Calculations on Ru2HgSi (P4/mmm) (+2.4% uniaxial strain along [110], other dimensions held) with DFT (PBEsol) yield a density of states within about 0.2 eV of the Fermi level of 1.101 states/eV per atom, a mean Fermi velocity of 3.041 10⁵ m/s and a uniaxial stress, positive in tension of 7.130 GPa.
Calculations on an ultrathin sheet of HfSnS2Se2 (+0.8% in-plane biaxial strain) with PW91 yield a density of states within about 0.2 eV of the Fermi level of 0.117 states/eV per atom.
Calculations on Hf4N3 (No. 139) (uniaxially strained by +1.5% along [001], zero transverse strain) with DFT (PBEsol) yield a density of states within about 0.2 eV of the Fermi level of 0.422 states/eV per atom, an energy relative to the unstrained cell of 3.365 meV/atom and a uniaxial stress, positive in tension of 6.024 GPa.
Calculations on MoIr (No. 164) (in the RuIr lattice) with LDA (VWN) yield a density of states within about 0.2 eV of the Fermi level of 0.819 states/eV per atom and a mean Fermi velocity of 4.817 10⁵ m/s.
With revTPSS, we obtain for C15 CaPt2 (No. 227) a density of states within about 0.2 eV of the Fermi level of 0.706 states/eV per atom.
Calculations on PbAg4Sb2 (No. 166) (in the NaAg4Sb2 lattice) with vdW-DF-C09 yield a density of states within about 0.2 eV of the Fermi level of 0.230 states/eV per atom.
Calculations on Ta3W2Ru5 (No. 10) (P = 16 GPa) with DFT (PBE) yield a density of states within about 0.2 eV of the Fermi level of 0.600 states/eV per atom.
Calculations on BaTaPO2 (P4/mmm) with r2SCAN meta-GGA yield a density of states within about 0.2 eV of the Fermi level of 0.160 states/eV per atom, a shear modulus (Hill average) of 86.36 GPa, a Young's modulus (Hill average) of 215.8 GPa, an elastic constant C11 of 279.0 GPa, an elastic constant C12 of 143.2 GPa and an elastic constant C13 of 46.87 GPa.